First-principles data

| Formula | Symmetry | System | Functional | Remark | ⁹⁵Mo principal hyperfine coupling constant of smallest magnitude [MHz] | ⁹⁵Mo HFC tensor principal component (intermediate in magnitude) [MHz] | ⁹⁵Mo principal hyperfine coupling constant of largest magnitude [MHz] | ⁹⁵Mo isotropic HFCC due to spin polarization of the core electrons [MHz] |
|---|---|---|---|---|---|---|---|---|
| 4H-SiC | P63mc | Mo on Si's site, 4H polytype, charge +1, spin 1/2, on the quasi-cubic site of Si, about Cs symmetry, nucleus: Mo with 4 C at 1.97 to 2.01 Å, part of the defect and with the most spin | hybrid DFT (HSE06) | transition-metal guests' couplings missed their lab check; the orbital term is left out, and may be large | 30.3 | 30.3 | 110 | 15.7 |